| Crystal | Space group | Case | Theory | Remark | Result |
|---|---|---|---|---|---|
| Nb | Im-3m | (111) surface, 7.6 Å film | optB88-vdW | - | density of states within about 0.2 eV of the Fermi level 1.095 states/eV per atom |
| WC-type niobium nitride(11-20) slab | - | film thickness 5.9 Å | DFT-PBE | - | density of states within about 0.2 eV of the Fermi level 0.597 states/eV per atom |
| Ta2WRu | P4/mmm | - | r2SCAN+SOC | - | density of states within about 0.2 eV of the Fermi level 0.327 states/eV per atom; mean Fermi velocity 3.985 10⁵ m/s |
| MoSi2-type Hf2Cu | I4/mmm | - | DFT-PBEsol | - | density of states within about 0.2 eV of the Fermi level 0.490 states/eV per atom; mean Fermi velocity 4.005 10⁵ m/s |
| Pt2Mo-type VNi2(001) slab | Immm | film thickness 15.0 Å | DFT-PBEsol | - | density of states within about 0.2 eV of the Fermi level 1.092 states/eV per atom |
| ordered Sn0.25Ge0.75 | R3m | - | DFT-r2SCAN | - | density of states within about 0.2 eV of the Fermi level 0.038 states/eV per atom |
| BaFe2S4(100) slab | I4/m | film thickness 3.6 Å | DFT-PBE | doubtful | density of states within about 0.2 eV of the Fermi level 1.355 states/eV per atom |
| C54 titanium digermanide | Fddd | - | vdW-DF2 | - | density of states within about 0.2 eV of the Fermi level 0.360 states/eV per atom |